MgAl7 (space group P-6m2) by MACE-MPA-0 (machine-learned potential) -> polycrystalline transverse sound velocity 2.549 km s⁻¹, θD from the mean sound velocity 332.5 K